Calculations on the (010) surface of SnGeSeTe in Cc (4.2 Å film) with HSE06 yield an ionization potential of 5.00 eV. With r2SCAN, we obtain for TiMn2Pt3 in Cmmm (remark: not the ground state; doubtful) a B0 of 180 GPa. With rVV10, we obtain for a two-dimensional crystal of Ge3As2P in C2/m (2-layer) an E_vac − E_CBM of 4.32 eV. With AK13, we obtain for the Y_Mo defect in scheelite-type strontium molybdate(VI) in I4_1/a (12.5% Y-doped) a total spin moment ms of the cell of 3 μ_B and a maximum spin magnetic moment on a single atom of 0.572 μ_B. With r2SCAN, we obtain for a MoFe4(101) slab in I4/mmm (slab thickness = 8.4 Å) (remark: doubtful) a density of states N(E) averaged over approximately EF ± 0.2 eV of 0.745 states/eV per atom, a spin polarisation near the Fermi level of -18.12 % and a maximum spin magnetic moment on a single atom of 3.129 μ_B. Calculations on an AuSn4Sb(010) slab in C2/c (slab thickness = 8.7 Å) with PBEsol yield a theoretical band gap Eg of 0.00 eV. Calculations on the (111) face of columbium (Nb) in Fd-3m (slab thickness = 6.6 Å) with vdW-DF2 yield a density of states N(E) averaged over approximately EF ± 0.2 eV of 1.040 states/eV per atom. With OFR2, we obtain for the Nb_Co^0 defect in NbCoAl5 in P4/mmm (28-atom supercell) a density of states N(E) averaged over approximately EF ± 0.4 eV of 0.521 states/eV per atom. With r²SCAN+rVV10, we obtain for the Bi_Pb defect in plumbous oxide (PbO) in I4/m (1 out of 12) a substitution energy E_sub of 0.98 eV. With optB88-vdW, we obtain for a two-dimensional crystal of ordered W0.5Mo0.5S0.5Se1.5 in P2/m (1-layer) (remark: doubtful) an ionization potential of 5.27 eV. With r2SCAN, we obtain for the Cs_Rb^0 defect (site 2 of 2) in CsRb2YI6 in R3 (vs. pure elements, 30 atoms/cell) a ΔEf of -0.17 eV. Calculations on the Se_Cl defect in Y2H2ClI3 in P3m1 (1 out of 4) with PET-OMat-S+D3(BJ) (machine-learned potential) yield a substitution energy E_sub of 1.97 eV. With r²SCAN+D3(BJ), we obtain for a two-dimensional crystal of Hf3Ta2S2Se8 in Cm (2-layer) an average distance from each atom to its closest neighbor of 2.580 angstrom, a thickness between the outermost atoms of 9.487 angstrom and an average interlayer spacing of 6.207 angstrom. Calculations on an ordered Ga0.4Al0.6As0.8Sb0.2(010) slab in Imm2 (slab thickness = 6.1 Å) with LDA yield a theoretical band gap Eg of 0.00 eV. Calculations on ordered GaP0.625As0.375 in P1 with r2SCAN yield an a-axis lattice constant of 3.913 angstrom, a cell parameter along the b axis of 8.735 angstrom and a c-axis length of 10.35 angstrom. Calculations on Hf substituting for Zr in Zr2Pd9Cu in P4/mmm (1 in 4) with rev-vdW-DF2 yield a density of states N(E) averaged over approximately EF ± 0.4 eV of 0.638 states/eV per atom. With HSE06, we obtain for the Bi_Sb defect (site 2 of 4) in ordered AlAs0.375Sb0.625 in Pm (1 out of 20) an a-axis lattice constant of 5.978 angstrom, a cell parameter along the b axis of 8.472 angstrom, a c-axis length of 8.482 angstrom, an average of the 4 shortest interatomic distances from the doping site of 2.711 angstrom and a volume change per atom of 0.267 %. With HISS, we obtain for MgScPt in Pnma a theoretical band gap Eg of 0.00 eV. With optB88-vdW, we obtain for the Te_Bi^0 defect (site 2 of 2) in Ba8Bi5Te in I-4 (28-atom supercell) (remark: doubtful: the average over energy may be far from the value at the Fermi level itself, and can even change the other way) a density of states N(E) averaged over approximately EF ± 0.4 eV of 0.534 states/eV per atom. With PBEsol, we obtain for Ti3TaNb2Ru6 in P-3m1 a density of states N(E) averaged over approximately EF ± 0.4 eV of 1.117 states/eV per atom. Calculations on a RhZn2Al6(10-10) slab in P-62m (slab thickness = 18.4 Å) with HSE06 yield a workfunction of 4.52 eV. With HISS, we obtain for a PtAg2Cu3(11-20) slab in R3m (slab thickness = 8.1 Å) a density of states N(E) averaged over approximately EF ± 0.2 eV of 0.288 states/eV per atom. With HSE06, we obtain for Tl2NiBr4 in P4/mmm a conduction-band effective mass of 0.90 m₀. With HSE06, we obtain for a Ta2WB2(100) slab in P4/mbm (slab thickness = 15.2 Å) (remark: doubtful: it includes the strain energy of another functional's geometry) an E_surf of 4.13 J m⁻². Calculations on Ir substituting for Cu in Mg2NiCu in Fm-3m (1 in 8) with SCAN+rVV10 yield a density of states N(E) averaged over approximately EF ± 0.4 eV of 0.447 states/eV per atom. Calculations on the Cd_Zn defect in Pd2NiZn in P4/mmm (1 out of 8) with rMS-RPBEl (remark: doubtful: the cells may be in different spin or electronic states, so their differences needn't come from the stated change) yield a density of states N(E) averaged over approximately EF ± 0.4 eV of 0.680 states/eV per atom. With r2SCAN, we obtain for In5NP4 in I-4 an a-axis lattice constant of 9.028 angstrom and a c-axis length of 5.721 angstrom. With PBEsol, we obtain for Rb4AsI in C2/m a V/N of 50.4 A^3/atom. Calculations on Sr2Ni3Pd3Sn in P1 with SG4 yield a V/N of 18.1 A^3/atom. With r2SCAN, we obtain for Ti3NiS6 in R-3 a ΔEf of -1.41 eV per atom. Calculations on the Ar_i^0 defect in cubic gallium(III) antimonide (in the antimony-rich limit, using a cell of 32 atoms) with MACE-MPA-0 (machine-learned potential) yield a ΔEf of 1.06 eV. With r2SCAN, we obtain for the V_Ge^0 defect (next to 3 Co and 7 Ni) in CoNiGe in Pmc2_1 (24-atom supercell) a density of states N(E) averaged over approximately EF ± 0.4 eV of 0.613 states/eV per atom, a spin polarisation near the Fermi level of -33.38 %, a total spin moment ms of the cell of 10.25 μ_B and a maximum spin magnetic moment on a single atom of 1.640 μ_B.